First-principles data

Crystal	Space group	System	Method	Surface energy [J/m2]
CsAg(110)	Fm3̄m	-	r2SCAN+rVV10	0.20
FeSi-type PdGa(201)	-	-	DFT (r2SCAN)	1.36
CaFeSbO₅(110)	C2/c	-	r2SCAN+U	1.20
MgCo(111)	Fd3̄m	-	DFT (r2SCAN)	1.15
TaPt₂(110)	Cmcm	-	DFT (r2SCAN)	2.28
BaCdS₂(112̄3)	R3̄m	-	r2SCAN+rVV10	0.55
Li₂Ga₂Nb₂O₉(011̄3)	P3̄c1	-	DFT (r2SCAN)	0.99
Mg3H4O	R-3m	(0001) surface	r2SCAN+rVV10	0.12
BaBeSiSe4	Ama2	(100) surface	DFT (r2SCAN)	0.46
HgTe₃(321)	Im3̄m	-	r2SCAN+rVV10	0.37
Sr5Al2Sb6	Pbam	(010) surface	r2SCAN+rVV10	0.74
Li₂Au(100)	Fm3̄m	-	DFT (PBEsol)	0.37
Ca₅Fe₂N₄(001)	P4/ncc	-	DFT (r2SCAN)	0.75
MgAl₃GeN₅(102)	P2₁	-	DFT (r2SCAN)	2.12
BaPtSi₃(110)	I4mm	-	DFT (r2SCAN)	0.81
CaNi₅O₁₀(011)	C2/m	-	DFT (r2SCAN)	1.14